Simulation summary

NbPt2 (I4/mmm), (110) surface, 11.9 Å film
functional: HSE06
work function φ: 4.9 eV

AgGa₂Se₄ (I-4), Zn atom occupying a Ga lattice site (Zn_Ga) (site 2 of 2), sublattice concentration 1/10
functional: PBEsol
substitutional energy: 0.9 eV

ZrO₂ (Pca2₁), Ti atom occupying a Zr lattice site (Ti_Zr), sublattice concentration 1/16
functional: HSE06
lattice constant a: 5.281 Å
b-axis length: 5.040 Å
c-axis length: 5.072 Å
average of the 7 shortest interatomic distances from the doping site: 2.114 Å
change in average atomic volume: -0.339 %

ScPd₂In₂ (P-3m1), (0001) surface, 10.9 Å thick film
functional: PBEsol
density of states within about 0.2 eV of the Fermi energy: 0.343 states/eV per atom

Zn4SnGeSi2As8 (P1)
functional: r2SCAN
density of states within about 0.4 eV of the Fermi energy: 0.082 states/eV per atom
ΔE_mix vs. P1 Zn₂GeSiAs₄ and P1 Zn₂SnSiAs₄: 11.52 meV atom⁻¹

BaAg₂SnS₂Se₂ (C2)
functional: r2SCAN
average electron effective mass: 0.29 m_e

Mn3CoSi (P213)
functional: LDA
magnetic moment: 0.6 Bohr magnetons per atom

CaScB₄ (P6/mmm), (11-20) surface, 4.8 Å thick film
functional: HSE06
calculated E_gap: 0.0 eV

TiNb₂Al₂ (P4/mbm), neutral Ti-site vacancy (V_Ti), supercell size: 30 atoms
functional: HSE06
density of states within about 0.4 eV of the Fermi energy: 0.580 states/eV per atom

Bi₂Si₃O₉ (P6₃/m), Cr atom occupying a Bi lattice site (Cr_Bi), sublattice concentration 1/4
functional: PBEsol+SOC
total spin moment ms of the cell: 2.998 Bohr magnetons
maximum local spin moment: 2.758 Bohr magnetons
largest single-atom μ_orb (magnitude): 0.058 Bohr magnetons

CaMgCu (P-62m), (10-10) surface, 19.5 Å film
functional: PBEsol
work function φ: 2.9 eV

La₂WN₄ (Fddd), (001) surface, 9.8 Å thick film
functional: PBEsol
calculated E_gap: 1.2 eV